First-principles data

m-hafnium oxide, niobium at the hafnium position adjacent to lanthanum at the hafnium position, charge +2, spin 1, about C1 symmetry, nucleus: Hf with 7 O at 2.02 to 2.51 Å, 6.39 Å from the atom with the most spin | HSE (remark: the isotropic part lacks core polarization) | isotropic ¹⁷⁷Hf hyperfine coupling a -10.9 MHz | axial ¹⁷⁷Hf hyperfine coupling b (A∥ = a + 2b) -0.47 MHz